DFT results

Formula	Method	Remark	Activation barrier from the adsorbed reactant [eV]
the reaction CHCHCHCH* → CHCHCH* + CH* on Al-terminated Ni2Al3(10-11)	optB88-vdW//rev-vdW-DF2	the same calculation in rev-vdW-DF2 missed its lab check	0.91